{"formula": "orthorhombic TiLuNO2", "sg": "I212121", "xc": "r²SCAN", "electron effective mass [m_e]": 0.77}
{"formula": "CaSnO2S", "sg": "P4mm", "xc": "mTASK", "electron effective mass [m_e]": 0.22}
{"formula": "Al3In2As5", "sg": "Imm2", "xc": "TM", "electron effective mass [m_e]": 0.10}
{"formula": "tetragonal Al2CuAsTe2", "sg": "I-4m2", "xc": "LDA", "electron effective mass [m_e]": 0.22}
{"formula": "rhombohedral BiInTe2", "sg": "R3m", "xc": "rSCAN", "electron effective mass [m_e]": 0.23}
{"formula": "monoclinic HgLiCl3", "sg": "C2/m", "xc": "HSE06+D3(BJ)", "electron effective mass [m_e]": 0.50}
{"formula": "trigonal W2InLuO8", "sg": "P-3m1", "xc": "GGA-PBEsol", "remark": "doubtful", "electron effective mass [m_e]": 1.51}
{"formula": "triclinic Cd2Mg2SeS3", "sg": "P1", "xc": "rev-vdW-DF2", "electron effective mass [m_e]": 0.18}
{"formula": "cubic VAg3Te4", "sg": "P-43m", "xc": "r²SCAN", "remark": "doubtful", "electron effective mass [m_e]": 3.16}
{"formula": "trigonal HfSn2S2Se4", "sg": "P3m1", "xc": "r2SCAN+D3(BJ)", "electron effective mass [m_e]": 0.44}
{"formula": "monoclinic Ga4B2N4AsP", "sg": "Cm", "xc": "rSCAN", "electron effective mass [m_e]": 0.23}
{"formula": "K2ZrBr5I", "sg": "I4mm", "xc": "GGA-PBEsol", "remark": "doubtful", "electron effective mass [m_e]": 1.29}
{"formula": "orthorhombic PdRb2F3Cl", "sg": "Amm2", "xc": "mBEEF", "remark": "doubtful", "electron effective mass [m_e]": 2.02}
{"formula": "orthorhombic ZnMgNa2B2N4", "sg": "C222", "xc": "TM", "electron effective mass [m_e]": 0.44}
{"formula": "rhombohedral Bi2Au3KRb2", "sg": "R-3m", "xc": "vdW-DF-cx", "electron effective mass [m_e]": 0.21}
{"formula": "tetragonal Al2GaYN4", "sg": "P-42m", "xc": "AM05", "electron effective mass [m_e]": 0.23}
{"formula": "Ba2ZrTiN4", "sg": "P4mm", "xc": "r²SCAN", "electron effective mass [m_e]": 0.33}
{"formula": "tetragonal Ga2AgPTe2", "sg": "I-4m2", "xc": "r²SCAN", "electron effective mass [m_e]": 0.07}
{"formula": "SrTiIrGa", "sg": "F-43m", "xc": "TM", "electron effective mass [m_e]": 0.94}
{"formula": "tetragonal Rb3CsSe2", "sg": "P-4m2", "xc": "LDA", "electron effective mass [m_e]": 0.30}
{"formula": "tetragonal Cd5S4Se", "sg": "I-4", "xc": "mBJ", "electron effective mass [m_e]": 0.23}
{"formula": "monoclinic KHClI", "sg": "Pm", "xc": "LDA", "electron effective mass [m_e]": 0.35}
{"formula": "monoclinic WLuN3", "sg": "Pm", "xc": "AM05", "electron effective mass [m_e]": 0.26}
{"formula": "rhombohedral Ba2BN2Cl", "sg": "R-3m", "xc": "LDA", "electron effective mass [m_e]": 0.42}
{"formula": "K2PtF4", "sg": "P4/mmm", "xc": "rVV10", "electron effective mass [m_e]": 1.87}
{"formula": "trigonal Pd2SrRaO6", "sg": "P3m1", "xc": "GGA-PBEsol", "electron effective mass [m_e]": 3.22}
{"formula": "monoclinic Sn2Hf2Se5S3", "sg": "Cm", "xc": "r2SCAN+D3(BJ)", "remark": "doubtful", "electron effective mass [m_e]": 0.53}
{"formula": "orthorhombic CuRb2Br3Cl", "sg": "Amm2", "xc": "r²SCAN", "remark": "not the ground state; doubtful", "electron effective mass [m_e]": 1.45}
{"formula": "orthorhombic AlGa2In2Sb5", "sg": "Imm2", "xc": "HSE06", "electron effective mass [m_e]": 0.04}
{"formula": "cubic TiZn6O8", "sg": "Fm-3m", "xc": "optPBE-vdW", "electron effective mass [m_e]": 0.23}
{"formula": "Sc2SnSeS3", "sg": "Cm", "xc": "HSE06", "electron effective mass [m_e]": 0.41}
{"formula": "orthorhombic Al3PAsSb", "sg": "Imm2", "xc": "MS0", "remark": "doubtful", "electron effective mass [m_e]": 0.36}